First-principles data

crystal	space group	system	theory	²⁷Al CQ [MHz]	Voronoi spin population of the atom [electrons]
wurtzite AlN	P63mc	Li on Al's site next to Sc on Al's site, charge -1, spin 1/2, about Cs symmetry, nucleus: Al with 4 N at 1.88 to 1.91 Å, 2.92 Å from the atom with the most spin	DD-PBE0 on HSE06 geometries	1.87	-0.002